[r²SCAN on HSE06 geometries] AlN (aluminum nitride), complex of substitutional Ti on the Al site and substitutional S on the N site, charge 0, spin 1, about C3v symmetry, nucleus: N with 4 Al at 1.93 to 1.94 Å and 1 Ti at 2.42 Å, 2.42 Å from the atom with the most spin (remark: in a test radical the isotropic part was over 25% off the all-electron value): ¹⁴N isotropic hyperfine coupling constant = 0.03 MHz, axial part b of the ¹⁴N hyperfine interaction (A∥ = a_iso + 2b) = -0.32 MHz